Calculations on BiCuTe2 (P3m1) with derived from perturbation theory for the dielectric response (r2SCAN) yield a refractive index for light polarised along the slowest principal axis of 5.47 and an average transverse effective charge of bismuth of 6.13 e. Calculations on Na2MgSnS4 (P2/m) with derived from perturbation theory for the dielectric response (r2SCAN) yield a refractive index for light polarised along the slowest principal axis of 2.38 and an average transverse effective charge of tin of 3.77 e.